DFT results

compound & symmetry & system & theory & remark & result \\
\hline
intermetallic AgAuIn$_{4}$ & I422 & - & SG4 & - & calculated band gap 0.00 eV \\
HfMnO4 & P2/c & (010) surface, 5.1 Å film & HISS & not the ground state & ionization potential 9.23 eV \\
intermetallic Hf$_{3}$RhCu$_{2}$ & P4/mmm & - & HSE06 & - & density of states within about 0.2 eV of the Fermi level 0.766 states/eV per atom \\
CdSnO$_{2}$ (cadmium tin oxide) & Pmm2 & neutral Cd-site vacancy (site 1 of 2), 24-atom cell, chemical potentials of the pure elements & mBEEF & doubtful: it includes the strain energy of another functional's geometry & defect formation energy 2.11 eV \\